Calculated properties

[r2SCAN meta-GGA] K2ScSi4O10F (I4/m, no. 87): pressure coefficient of the band gap dE_g/dP = 45.2 meV/GPa, calculated band-gap deformation potential dE_g/d ln V = -3.38 eV, calculated V(∂E_g^dir/∂V) = -3.44 eV, bulk modulus B = 74.8 GPa
[r2SCAN meta-GGA] barium calcium copper oxide BaCaCuO3 (C2/m, no. 12): pressure coefficient of the band gap dE_g/dP = -0.2 meV/GPa, calculated band-gap deformation potential dE_g/d ln V = 0.02 eV, calculated V(∂E_g^dir/∂V) = -0.07 eV, logarithmic volume derivative of the magnetic moment = 0.10, bulk modulus B = 103 GPa
[r2SCAN meta-GGA] Cu2ZrSeS2 (C2/m, no. 12): pressure coefficient of the band gap dE_g/dP = -52.2 meV/GPa, calculated band-gap deformation potential dE_g/d ln V = 2.34 eV, calculated V(∂E_g^dir/∂V) = 1.05 eV, bulk modulus B = 44.8 GPa
[r2SCAN+U] Ni2MnV3(PO4)6 (P1, no. 1): pressure coefficient of the band gap dE_g/dP = -11.8 meV/GPa, calculated band-gap deformation potential dE_g/d ln V = 1.71 eV, calculated V(∂E_g^dir/∂V) = 1.71 eV, logarithmic volume derivative of the magnetic moment = 0.12, bulk modulus B = 145 GPa
[r2SCAN+rVV10] C8H16CuIN2 (C222_1, no. 20): pressure coefficient of the band gap dE_g/dP = 264 meV/GPa, calculated band-gap deformation potential dE_g/d ln V = -2.49 eV, calculated V(∂E_g^dir/∂V) = -2.55 eV, bulk modulus B = 9.4 GPa
[r2SCAN meta-GGA] BeB12C2 (R-3m, no. 166): pressure coefficient of the band gap dE_g/dP = 3.5 meV/GPa, calculated band-gap deformation potential dE_g/d ln V = -0.80 eV, calculated V(∂E_g^dir/∂V) = -0.47 eV, logarithmic volume derivative of the magnetic moment = 0.00, bulk modulus B = 228 GPa
[r2SCAN+rVV10] FeS6F2 (P-1, no. 2): pressure coefficient of the band gap dE_g/dP = 5.7 meV/GPa, calculated band-gap deformation potential dE_g/d ln V = -0.12 eV, calculated V(∂E_g^dir/∂V) = -0.37 eV, logarithmic volume derivative of the magnetic moment = 0.08, bulk modulus B = 21.1 GPa
[r2SCAN+rVV10] potassium thallium chloride K3TlCl6 (P2_1/c, no. 14): pressure coefficient of the band gap dE_g/dP = 97.4 meV/GPa, calculated band-gap deformation potential dE_g/d ln V = -1.76 eV, calculated V(∂E_g^dir/∂V) = -1.60 eV, bulk modulus B = 18.1 GPa
[r2SCAN meta-GGA] Sr2InIrO6 (P21/c): pressure coefficient of the band gap dE_g/dP = -7.3 meV/GPa, calculated band-gap deformation potential dE_g/d ln V = 1.16 eV, calculated V(∂E_g^dir/∂V) = 0.90 eV, logarithmic volume derivative of the magnetic moment = 0.20, bulk modulus B = 158 GPa
[r2SCAN meta-GGA] Pr2O2Te (I4/mmm, no. 139) (remark: 4f levels left out): pressure coefficient of the band gap dE_g/dP = 28.4 meV/GPa, calculated band-gap deformation potential dE_g/d ln V = -2.13 eV, bulk modulus B = 75.0 GPa
[r2SCAN meta-GGA] CaCu3Ga2Nb2O12 (Pn-3): pressure coefficient of the band gap dE_g/dP = 1.7 meV/GPa, calculated band-gap deformation potential dE_g/d ln V = -0.36 eV, calculated V(∂E_g^dir/∂V) = -0.36 eV, logarithmic volume derivative of the magnetic moment = 0.14, bulk modulus B = 217 GPa
[r2SCAN+rVV10] C12H11NO2S (P-1, no. 2): pressure coefficient of the band gap dE_g/dP = -245 meV/GPa, calculated band-gap deformation potential dE_g/d ln V = 2.15 eV, calculated V(∂E_g^dir/∂V) = 2.04 eV, bulk modulus B = 8.7 GPa